First-principles data

At the r²SCAN ΔSCF on r²SCAN+rVV10 geometries level, a Zn atom (bonded to 2 C, and to O and 2 Zn of the surface) of intact adsorbed ZnEt2 on hydroxylated wurtzite ZnO(0001) with a bridging OH density of 5.6 × 10¹⁴ cm⁻² (0.92 nm⁻² coverage) (remark: its lab check passed, but had no case like this; the slab has an unscreened polarization field; the slab's own field lowers the top's lines by roughly 0.2 eV against the substrate's; its calibration, in a metal, may not carry over; at best metastable, as a reacted form is lower; a bond of the surface opens) shows a BE(Zn 2p3/2) relative to E$_{vac}$ of the surface prior to adsorption (single-line experimental calibration) of 1025.19 eV.